Simulation summary

## MgNi8Zn10Ga2Ge3 [Cm, #8], (001) slab
RPBE results
remark: on the MgNi2 side of (001), C next to Ni, O to Mg and Ni, at a higher saddle than the lowest, with the bond at 1.84 Å
CO2 dissociation TS energy (RPBE): 0.69 eV